Compound; Theory; Remark; Distance from the I atom to its nearest neighbour, Pt (charge -1) [Å]; Bader charge of the I atom (charge -1) [e]
I on Se's site in free-standing monolayer 1T-PtSe2; HSE; such sites, shapes and spins missed their lab check; 2.70; -0.19